Simulation summary

With PET-OMat-S (machine-learned potential), we obtain for Co3CuO [Pm-3m] a longitudinal wave velocity of the polycrystalline aggregate of 4.043 km/s, a polycrystalline transverse sound velocity of 1.873 km/s and a Debye temperature (elastic) of 273.2 K.
Calculations on cubic HfCu [No. 221] with SevenNet-l3i5 (machine-learned potential) yield a longitudinal wave velocity of the polycrystalline aggregate of 3.889 km/s, a polycrystalline transverse sound velocity of 1.684 km/s and a Debye temperature (elastic) of 220.5 K.
With PET-OMat-S (machine-learned potential), we obtain for cubic NiNb7 [No. 229] (using the V7Ni cell parameters) a longitudinal wave velocity of the polycrystalline aggregate of 7.872 km/s, a polycrystalline transverse sound velocity of 3.360 km/s and a Debye temperature (elastic) of 480.1 K.
Calculations on orthorhombic GaMnAu4 [No. 65] with GGA-PBEsol yield a longitudinal wave velocity of the polycrystalline aggregate of 3.409 km/s, a polycrystalline transverse sound velocity of 1.258 km/s and a Debye temperature (elastic) of 168.2 K.
With MACE-MPA-0 (machine-learned potential), we obtain for cubic PdRuMn6 [No. 200] (remark: not the ground state) a longitudinal wave velocity of the polycrystalline aggregate of 4.130 km/s, a polycrystalline transverse sound velocity of 2.091 km/s and a Debye temperature (elastic) of 298.6 K.
Calculations on orthorhombic CuCoBa4Si6 [No. 42] with GGA-PBEsol yield a longitudinal wave velocity of the polycrystalline aggregate of 4.755 km/s, a polycrystalline transverse sound velocity of 2.756 km/s and a Debye temperature (elastic) of 315.5 K.
With GGA-PBEsol, we obtain for VFeAs2 [Pmc21] a longitudinal wave velocity of the polycrystalline aggregate of 6.076 km/s, a polycrystalline transverse sound velocity of 3.441 km/s and a Debye temperature (elastic) of 474.1 K.
With MACE-MPA-0 (machine-learned potential), we obtain for cubic IrRuTaMg [No. 216] a longitudinal wave velocity of the polycrystalline aggregate of 5.243 km/s, a polycrystalline transverse sound velocity of 2.765 km/s and a Debye temperature (elastic) of 369.6 K.
With PET-OMat-S (machine-learned potential), we obtain for cubic Pt7Zr4Ge6 [No. 229] a longitudinal wave velocity of the polycrystalline aggregate of 3.873 km/s, a polycrystalline transverse sound velocity of 1.402 km/s and a Debye temperature (elastic) of 183.4 K.
With SevenNet-l3i5 (machine-learned potential), we obtain for cubic Cd7Pt [No. 225] a longitudinal wave velocity of the polycrystalline aggregate of 2.908 km/s, a polycrystalline transverse sound velocity of 0.799 km/s and a Debye temperature (elastic) of 99.38 K.
Calculations on cubic Cu3CoTa4Nb4Ti4 [No. 215] with MACE-MPA-0 (machine-learned potential) yield a longitudinal wave velocity of the polycrystalline aggregate of 4.668 km/s, a polycrystalline transverse sound velocity of 2.098 km/s and a Debye temperature (elastic) of 278.2 K.
Calculations on cubic RhZrLiGe [No. 216] with PET-OMAD-S (machine-learned potential) yield a longitudinal wave velocity of the polycrystalline aggregate of 5.296 km/s, a polycrystalline transverse sound velocity of 2.700 km/s and a Debye temperature (elastic) of 366.5 K.
With GGA-PBEsol, we obtain for monoclinic IrK4S4 [No. 12] (remark: not the ground state) a longitudinal wave velocity of the polycrystalline aggregate of 3.322 km/s, a polycrystalline transverse sound velocity of 1.791 km/s and a Debye temperature (elastic) of 196.0 K.
Calculations on orthorhombic RhCo [No. 62] with GGA-PBEsol yield a longitudinal wave velocity of the polycrystalline aggregate of 5.898 km/s, a polycrystalline transverse sound velocity of 3.173 km/s and a Debye temperature (elastic) of 459.2 K.
With GGA-PBEsol, we obtain for orthorhombic AuYSrS3 [No. 63] a longitudinal wave velocity of the polycrystalline aggregate of 3.806 km/s, a polycrystalline transverse sound velocity of 1.776 km/s and a Debye temperature (elastic) of 212.7 K.
Calculations on SC16 aluminium arsenide (using the GaAs cell parameters) with GFN1-xTB (tight binding) yield a longitudinal wave velocity of the polycrystalline aggregate of 4.254 km/s, a polycrystalline transverse sound velocity of 2.705 km/s and a Debye temperature (elastic) of 315.6 K. Experimentally, unstrained AlAs (F-43m) has a longitudinal speed of sound of 5.7 km/s (approximate, derived from GaAs/AlAs superlattice line frequencies with elastic model, along growth axis, Raman folded acoustic phonons). Experimentally, unstrained AlAs (sphalerite, F-43m) has a Debye temperature of 417 K.
Calculations on orthorhombic GaCo3 [No. 63] with GGA-PBEsol yield a longitudinal wave velocity of the polycrystalline aggregate of 5.760 km/s, a polycrystalline transverse sound velocity of 2.817 km/s and a Debye temperature (elastic) of 424.1 K.
Calculations on cubic magnesium telluride [No. 216] with MACE-MPA-0 (machine-learned potential) yield a longitudinal wave velocity of the polycrystalline aggregate of 3.736 km/s, a polycrystalline transverse sound velocity of 1.772 km/s and a Debye temperature (elastic) of 183.0 K.
With GGA-PBEsol, we obtain for orthorhombic Ni7PtPdFe3 [No. 47] a longitudinal wave velocity of the polycrystalline aggregate of 5.842 km/s, a polycrystalline transverse sound velocity of 3.127 km/s and a Debye temperature (elastic) of 460.7 K.
Calculations on cubic Sc4P3Bi [No. 221] with MACE-MPA-0 (machine-learned potential) yield a longitudinal wave velocity of the polycrystalline aggregate of 5.742 km/s, a polycrystalline transverse sound velocity of 3.395 km/s and a Debye temperature (elastic) of 406.4 K.
With GGA-PBEsol, we obtain for Ga4AlP2As3 [Imm2] a longitudinal wave velocity of the polycrystalline aggregate of 5.487 km/s, a polycrystalline transverse sound velocity of 3.173 km/s and a Debye temperature (elastic) of 376.0 K.
Calculations on cubic Ru2TaMg [No. 225] with MACE-MPA-0 (machine-learned potential) yield a longitudinal wave velocity of the polycrystalline aggregate of 5.667 km/s, a polycrystalline transverse sound velocity of 3.050 km/s and a Debye temperature (elastic) of 406.9 K.
Calculations on cubic AgPdSc2 [No. 225] with PET-OMat-S (machine-learned potential) yield a longitudinal wave velocity of the polycrystalline aggregate of 4.402 km/s, a polycrystalline transverse sound velocity of 1.980 km/s and a Debye temperature (elastic) of 248.3 K.
Calculations on monoclinic ordered AlSb0.6As0.4 [No. 5] with GGA-PBEsol yield a longitudinal wave velocity of the polycrystalline aggregate of 5.045 km/s, a polycrystalline transverse sound velocity of 2.822 km/s and a Debye temperature (elastic) of 313.3 K.